DFT results

Ta4GaAlC2 (#187) | r²SCAN+D3(BJ)-ATM+SOC | density of states within about 0.4 eV of the Fermi energy: 0.319 states/eV per atom
Mo3Al2C (P4132) | rMS-RPBEl | density of states within about 0.4 eV of the Fermi energy: 0.646 states/eV per atom
Y4PtAu3 (#25), point defect Cu_Au (site 1 of 3), sublattice concentration 1/12 | r²SCAN+SOC | density of states within about 0.4 eV of the Fermi energy: 0.616 states/eV per atom
Pd3Ag7 (#2) | HSE06 | density of states within about 0.4 eV of the Fermi energy: 0.223 states/eV per atom
MgRh2In (#225), point defect Ag_Mg, 25% Ag doping | HSE06 | density of states within about 0.4 eV of the Fermi energy: 0.327 states/eV per atom
purple plague (AuAl2), point defect Sn_Al, sublattice concentration 1/16 | PBEsol | density of states within about 0.4 eV of the Fermi energy: 0.275 states/eV per atom
HfCu2Al (#194) | LDA | density of states within about 0.4 eV of the Fermi energy: 0.359 states/eV per atom
NbCo4Au (#216), point defect Au_Nb^0, supercell of 24 atoms | r²SCAN+rVV10 | density of states within about 0.4 eV of the Fermi energy: 0.872 states/eV per atom | spin polarization ratio near the Fermi energy: -53.32 % | cell spin magnetic moment: 26.25 μB | highest spin magnetic moment among all atomic sites: 1.889 μB
Pd2B (#58) | AM05 | density of states within about 0.4 eV of the Fermi energy: 0.267 states/eV per atom
Ru2RhCo3Al6 (Pm), neutral Co vacancy (site 1 of 3), 36-atom cell | HSE06 | density of states within about 0.4 eV of the Fermi energy: 0.192 states/eV per atom
Ti6GeSi2 (#157) | HISS | density of states within about 0.4 eV of the Fermi energy: 0.405 states/eV per atom
Zr6FeSn2 (#189) | PBEsol | density of states within about 0.4 eV of the Fermi energy: 1.042 states/eV per atom
Hf5NbN6 (#187), point defect H_i^0, supercell of 48 atoms | r2SCAN | density of states within about 0.4 eV of the Fermi energy: 0.229 states/eV per atom
Ba4Pb2Bi5 (#10) | r²SCAN+rVV10+SOC | density of states within about 0.4 eV of the Fermi energy: 0.444 states/eV per atom
Ag5In (#155), point defect Cd_In, sublattice concentration 1/4 | r²SCAN+D4+SOC | density of states within about 0.4 eV of the Fermi energy: 0.248 states/eV per atom
SrAuSbSe3 (#11), point defect Na_Sr, sublattice concentration 1/4 | PBEsol | density of states within about 0.4 eV of the Fermi energy: 0.179 states/eV per atom